Calculated properties

* Hf2ScB6 (P63/mmc, hexagonal): r2SCAN meta-GGA D_calc 8.69 g/cm3, ΔE vs. competing phases -21 meV atom⁻¹, atomization energy per atom 7.02 eV atom⁻¹, N(EF) 0.15 per eV per atom